Computed values

scalar-relativistic Hartree-Fock run on sulfur–potassium neutral-atom pair in isolation, lowest-lying state found, measured from the free-atom dissociation limit (remark: not checked against measurements) finished: E_int at R = 0.45 Å = 976.4 eV, E_int at R = 0.5 Å = 735.3 eV, E_int at R = 0.6 Å = 450.6 eV, E_int at R = 0.7 Å = 299.0 eV, E_int at R = 0.8 Å = 203.1 eV, E_int at R = 0.9 Å = 135.7 eV
scalar-relativistic CCSD(T) run on oxygen–gold neutral-atom pair in isolation, lowest-lying state found, measured from the free-atom dissociation limit (remark: not checked against measurements) finished: E_int at R = 1.1 Å = 35.77 eV, E_int at R = 1.2 Å = 19.97 eV, E_int at R = 1.3 Å = 10.30 eV, E_int at R = 1.4 Å = 4.522 eV, E_int at R = 1.5 Å = 1.206 eV, E_int at R = 1.6 Å = -0.604 eV
scalar-relativistic CCSD(T) run on magnesium–argon neutral-atom pair in isolation, lowest-lying state found, measured from the free-atom dissociation limit (remark: not checked against measurements) finished: E_int at R = 1.5 Å = 11.04 eV, E_int at R = 1.6 Å = 7.674 eV, E_int at R = 1.8 Å = 3.890 eV, E_int at R = 2 Å = 2.145 eV, E_int at R = 2.2 Å = 1.287 eV, E_int at R = 2.4 Å = 0.817 eV
scalar-relativistic ωB97M-V run on sodium–molybdenum neutral-atom pair in isolation, lowest-lying state found, measured from the free-atom dissociation limit (remark: not checked against measurements) finished: E_int at R = 1.1 Å = 57.39 eV, E_int at R = 1.2 Å = 38.55 eV, E_int at R = 1.3 Å = 26.11 eV, E_int at R = 1.4 Å = 17.61 eV, E_int at R = 1.5 Å = 12.13 eV, E_int at R = 1.6 Å = 8.550 eV
scalar-relativistic PBE0 run on phosphorus–selenium neutral-atom pair in isolation, lowest-lying state found, measured from the free-atom dissociation limit (remark: not checked against measurements) finished: E_int at R = 0.5 Å = 1030.9 eV, E_int at R = 0.6 Å = 576.8 eV, E_int at R = 0.7 Å = 335.0 eV, E_int at R = 0.8 Å = 207.6 eV, E_int at R = 0.9 Å = 135.0 eV, E_int at R = 1 Å = 89.51 eV
scalar-relativistic PBE0 run on titanium–tungsten neutral-atom pair in isolation, lowest-lying state found, measured from the free-atom dissociation limit (remark: not checked against measurements) finished: E_int at R = 0.3 Å = 9124.0 eV, E_int at R = 0.35 Å = 6084.3 eV, E_int at R = 0.4 Å = 4153.1 eV, E_int at R = 0.45 Å = 2895.5 eV, E_int at R = 0.5 Å = 2070.7 eV, E_int at R = 0.6 Å = 1128.6 eV
scalar-relativistic ωB97M-V run on hydrogen–selenium neutral-atom pair in isolation, lowest-lying state found, measured from the free-atom dissociation limit (remark: not checked against measurements) finished: E_int at R = 0.05 Å = 6615.0 eV, E_int at R = 0.07 Å = 4147.8 eV, E_int at R = 0.1 Å = 2435.9 eV, E_int at R = 0.125 Å = 1702.1 eV, E_int at R = 0.15 Å = 1241.7 eV, E_int at R = 0.2 Å = 712.4 eV
scalar-relativistic ωB97M-V run on magnesium–germanium neutral-atom pair in isolation, lowest-lying state found, measured from the free-atom dissociation limit (remark: not checked against measurements) finished: E_int at R = 0.2 Å = 7351.4 eV, E_int at R = 0.25 Å = 4650.3 eV, E_int at R = 0.3 Å = 3044.4 eV, E_int at R = 0.35 Å = 2063.9 eV, E_int at R = 0.4 Å = 1441.1 eV, E_int at R = 0.45 Å = 1036.5 eV
scalar-relativistic PBE0 run on chromium–antimony neutral-atom pair in isolation, lowest-lying state found, measured from the free-atom dissociation limit (remark: not checked against measurements) finished: E_int at R = 0.3 Å = 7856.8 eV, E_int at R = 0.35 Å = 5299.7 eV, E_int at R = 0.4 Å = 3714.5 eV, E_int at R = 0.45 Å = 2692.2 eV, E_int at R = 0.5 Å = 1981.9 eV, E_int at R = 0.6 Å = 1072.9 eV
scalar-relativistic CCSD(T) run on an isolated pair of neutral Ti and Kr atoms, lowest electronic state found, relative to the separate atoms (remark: not checked against measurements) finished: E_int at R = 1.5 Å = 20.13 eV, E_int at R = 1.6 Å = 14.05 eV, E_int at R = 1.8 Å = 6.813 eV, E_int at R = 2 Å = 3.333 eV, E_int at R = 2.2 Å = 1.715 eV, E_int at R = 2.4 Å = 0.973 eV
scalar-relativistic LDA run on antimony–tellurium neutral-atom pair in isolation, lowest-lying state found, measured from the free-atom dissociation limit (remark: not checked against measurements) finished: E_int at R = 0.8 Å = 753.6 eV, E_int at R = 0.9 Å = 478.9 eV, E_int at R = 1 Å = 303.6 eV, E_int at R = 1.1 Å = 194.6 eV, E_int at R = 1.2 Å = 126.8 eV, E_int at R = 1.3 Å = 83.78 eV
scalar-relativistic ωB97M-V run on rubidium–ruthenium neutral-atom pair in isolation, lowest-lying state found, measured from the free-atom dissociation limit (remark: not checked against measurements) finished: E_int at R = 2.2 Å = 0.148 eV, E_int at R = 2.4 Å = -0.404 eV, E_int at R = 2.6 Å = -0.815 eV